Computed values

## FePbGeTaO6 (F-43m)
SevenNet-l3i5 (machine-learned potential) results
remark: doubtful: the cell and its end members may not have kept one structure
mixing energy relative to FePb2TaO6 and FeGe2TaO6 in the Fm-3m structure: 14.07 meV atom⁻¹

## MgCd2SeTe2 (11-20) surface (P3m1), film 4.5 angstroms in thickness
HSE06@PBE results
ionisation energy: 6.17 eV

## H16As3PF4 (Cm)
PBE+D3(BJ) results
remark: doubtful
hole eff. mass (directional harmonic avg.): 4.198 m0

## InGaAl2O6 (Cm)
HSE06@PBE results
theoretical widest gap in the density of states around E_F: 4.519 eV
theoretical occupied-unoccupied gap: 4.519 eV

## In6Ga6S6TeSe5 (P31m)
HSE06 results
theoretical band gap: 1.35 eV

## Cd2PCl (11-20) surface (P3m1), film 6.4 angstroms in thickness
r²SCAN results
ionisation energy: 5.54 eV

## InGa3As3Bi (Amm2)
GGA-PBEsol results
lattice constant a: 4.181 Å
b lattice parameter: 8.399 Å
c: 11.91 Å
crystal density: 6.017 g/cm³
nearest-neighbor distance averaged over all atoms: 2.503 Å
average distance between Bi and its 4 nearest neighbours: 2.683 Å

## lutetium trifluoride (10-10) surface (P-3m1), film 6.7 angstroms in thickness
GGA-PBEsol results
surface energy per unit area: 0.31 J/m²

## Mo3SiC4 (P-43m)
PET-OMat-S (machine-learned potential) results
K_0: 217 GPa

## Mn3Sn (0001) surface (P63/mmc), film 4.3 angstroms in thickness
r²SCAN results
remark: doubtful: it includes the strain energy of another functional's geometry
surface energy per unit area: 0.75 J/m²

## ordered Zr0.5Ti0.5Si (Pmn21)
GGA-PBEsol results
volume: 15.9 A^3/atom

## BaAlBO3F2 (P-62c), La substituting for Ba, 1 in 6
GGA-PBEsol results
remark: doubtful: the moment doesn't fit the electron count, so bands are partly filled on this k-mesh
total spin moment m_s of the cell: 0.778 μB
largest local magnetic moment (spin contribution): 0.405 μB